{"formula": "VMn", "sg": "P4/nmm", "case": "(110) surface, no spin", "xc": "PBE", "work function [eV]": 4.64}
{"formula": "Pd9P (10-10) surface", "sg": "P-62m", "xc": "r2SCAN", "surface energy [J m-2]": 1.50}
{"formula": "W2TiB4", "sg": "P42/mmc", "xc": "r2SCAN", "D_calc [g cm⁻³]": 11.42, "energy above the lowest-energy combination of other phases [meV/atom]": 16, "cohesive energy [eV/atom]": 7.16, "DOS at E_F [per eV per atom]": 0.28}
{"formula": "Cs3As2Cl9", "sg": "R3m", "case": "start: r²SCAN", "xc": "GW (G0W0@r2SCAN)", "calculated VBM–CBM gap [eV]": 4.75}